Computed values

Within rVV10, a platinum-for-silver substitution in cubic MgY2Ag [Fm-3m] (site fraction 1/8) is found to have a density of states within about 0.4 eV of the Fermi level of 1.010 states/eV per atom.

rhombohedral Ca2Rh3Pt [R-3m] was studied in HSE12s, where its density of states within about 0.4 eV of the Fermi level equals 0.489 states/eV per atom.

A neutral aluminum-on-platinum antisite in rhombohedral YPt2Al [R-3m] (32-atom supercell) was studied in r2SCAN+SOC, where its density of states within about 0.4 eV of the Fermi level equals 0.442 states/eV per atom.

Within DFT-PBEsol, a neutral H interstitial in MoNi14Ga [P4/mmm] (32-atom cell) is found to have a density of states within about 0.4 eV of the Fermi level of 1.349 states/eV per atom, a spin polarisation near the Fermi level of -30.06 %, a net spin moment of the cell of 7.498 μB and a largest spin moment on one atom of 0.665 μB.

orthorhombic HfTi2Fe3Rh3Ga3 [Imm2] was studied in DFT-r2SCAN, where its density of states within about 0.4 eV of the Fermi level equals 0.257 states/eV per atom.

Within SCAN+rVV10, a calcium-for-antimony substitution (site 1 of 3) in δ-Sb2Te (site fraction 1/24) is found to have a density of states within about 0.4 eV of the Fermi level of 0.277 states/eV per atom.

Within optPBE-vdW, orthorhombic ScPtAl [Pnma] is found to have a density of states within about 0.4 eV of the Fermi level of 0.549 states/eV per atom.

orthorhombic Y2Ni3B6 [Cmmm] was studied in MS-PBEl, where its density of states within about 0.4 eV of the Fermi level equals 0.367 states/eV per atom.

Within DFT (LDA), tetragonal HfZr2TiN4 [I-4m2] is found to have a density of states within about 0.4 eV of the Fermi level of 0.389 states/eV per atom.

Within DFT-HSE06, a fluorine-for-nitrogen substitution (next to 3 Mg and 3 Ta) in rhombohedral Mg4Ta3MnN8 [R-3m] (site fraction 1/16) is found to have a density of states within about 0.4 eV of the Fermi level of 0.135 states/eV per atom, a spin polarisation near the Fermi level of 18.75 %, a net spin moment of the cell of 10.29 μB and a largest spin moment on one atom of 4.236 μB.

Within SCAN+rVV10, a neutral arsenic vacancy defect in trigonal AsP [P3m1] (36-atom supercell) is found to have a density of states within about 0.4 eV of the Fermi level of 0.203 states/eV per atom.

MgYIr4 [F-43m] was studied in DFT (LDA), where its density of states within about 0.4 eV of the Fermi level equals 0.793 states/eV per atom.